Task: estimate the PET-MAD (a learned potential) result for the Be jump along the O-Si⁴⁺-O unit at site 21, with Si-O-Si bond angles of 150° and 141°, in model B of the SiO2/Si(001) interface.
Answer: energy after the jump minus energy before -0.645 eV and Em 1.08 eV

Task: estimate the PET-MAD (a learned potential) result for a Σ3 twist (110) grain boundary in Mo with O in hole 1 and O in hole 2 and its tight atom taken out, in a 3-fold cell.
Answer: ΔE_seg per defect -1.42 eV, grain boundary energy 0.274 J/m2 and excess free volume 0.374 Å

Task: estimate the r²SCAN (our DFT code, unrelaxed) result for the phosphorus impurity occupying silicon site 4 in plane 3, surrounded by 4 Si, at an amorphous Ti0.50Si0.50 contact on silicon (sample 14).
Answer: energy of segregation from the bulk -0.506 eV and electron injection barrier shift -0.245 eV

Q: What does PET-MAD (a learned potential) give for P migration along O-Si⁴⁺-O at the Si(110)/SiO2 interface (model C, around site 31, Si-O-Si angles 156° and 168°)?
A: The formation energy referenced to the atom in crystalline Si is 4.47 eV and the energy after the jump minus energy before is -0.548 eV.

Task: estimate the LDA (CP2K, on a learned potential's structure) result for a Σ3 (110) twist boundary in copper with the host atom at the open site removed.
Answer: specific resistance 0.2454 fΩ m²

Task: estimate the a tunnelling model on r²SCAN (our DFT code, on VASP's structure) result for Ga for Si in the film (site 7, with 7 Ti and 1 Si as neighbours) at a contact of amorphous Ti0.50Si0.50 on Si, sample 15.
Answer: log₁₀(ρc in Ω·cm²) -9.01

Q: What does the mean of r²SCAN and BEEF-vdW give for adsorbed oxygen on a single-layer Ru skin on Rh(111) (slab strained by +0.7%)?
A: The O chemisorption energy at 1/4 ML is -2.91 eV, the differential adsorption energy of oxygen on going from 1/4 to 1/2 monolayer is -2.39 eV, the differential O adsorption energy from 1/2 to 1 ML is -1.80 eV, the adsorbate-induced work function change at 1/4 ML is 0.20 eV, the surface-normal vibrational wavenumber of O at 1/4 ML is 486 cm-1 and the energy of surface–subsurface layer interchange in the presence of chemisorbed O is 0.11 eV atom⁻¹.

Q: What does PET-MAD (a learned potential) give for Ge hopping along O-Si⁴⁺-O at a Si(001)/SiO2 interface, model A (around 4: Si-O-Si 126° and 162°) at -5.0% strain?
A: The formation energy referenced to the atom in crystalline Si is 4.25 eV and the energy after the jump minus energy before is 0.689 eV.

Q: What does HSE06 with spin–orbit coupling give for In for Si in plane 2 (site 3, with 1 Mo and 4 Si as neighbours) at a contact of amorphous Mo0.33Si0.67 on Si, sample 1?
A: The energy of segregation from the bulk is -2.03 eV and the electron injection barrier shift is 0.152 eV.

Task: estimate the LDA (CP2K, on a learned potential's structure) result for the Ir Σ19(116) GB (structure 2) with a vacancy at the compressed site.
Answer: specific resistance 0.4511 fΩ m²

Q: What does PET-MAD (a learned potential, grain ang: 20, relaxed ang: 15) give for a Σ3 twist (110) grain boundary in Mo with C in hole 1?
A: The ΔE_seg per defect is -0.601 eV, the grain boundary energy is 0.179 J/m2 and the excess free volume is 0.219 Å.

Task: estimate the PET-MAD (a learned potential, unrelaxed) result for the a-Ti0.50Si0.50/Si contact with Si-site Se in the film (wide sample #5, site #13, neighbors 5 × Ti, 2 × Si).
Answer: energy of segregation from the bulk -1.58 eV

Task: estimate the a tunnelling model on r²SCAN (VASP, relaxed) result for As for Si in plane 4 (site 1, with 4 Si as neighbours) at a contact of amorphous Ti0.50Si0.50 on Si, wide sample 10.
Answer: log₁₀(ρc in Ω·cm²) -9.41

Task: estimate the PET-MAD (a learned potential, unrelaxed) result for As for Si in plane 1 (site 3, with 2 Ti, 2 Ge and 2 Si as neighbours) at a contact of amorphous Ti0.33(Si,Ge)0.67 on Si0.5Ge0.5, sample 4.
Answer: energy of segregation from the bulk 0.0747 eV

Q: What does r²SCAN (VASP) give for a Σ9(221) grain boundary in Co with N in hole 1?
A: The ΔE_seg per defect is -0.682 eV.

Task: estimate the PET-MAD (a learned potential) result for a Σ27(115) grain boundary in Rh with Cl in hole 1 and O in hole 3 and Si for its tight atom.
Answer: ΔE_seg per defect -1.29 eV, grain boundary energy -2.04 J/m2 and excess free volume 1.91 Å